| Formula | Space group | Case | Theory | Result |
|---|---|---|---|---|
| LiNd2S3 | C2/m | - | r2SCAN meta-GGA | minimum plasma energy over polarizations 3.52 eV; ratio of the second-largest to the largest principal plasma energy 0.99; fraction of incident solar radiation absorbed by a flat surface 65 %; luminous transmittance in daylight (10 nm film) 91 %; plasmonic quality factor −ε1/ε2 at 633 nm 0.00; reflectivity at 633 nm 5 % |
| BaBiO3 (barium bismuth oxide) | Pm-3m | wavelength: 633, thickness: 10 | DFT (PBEsol) | minimum plasma energy over polarizations 4.01 eV; ratio of the second-largest to the largest principal plasma energy 1; width of the transparency window above the lowest plasmon 0.72 eV; reflectivity at 633 nm 3 %; plasmonic quality factor −ε1/ε2 at 633 nm 0.00; lightness in CIE L*a*b* colour space 37 |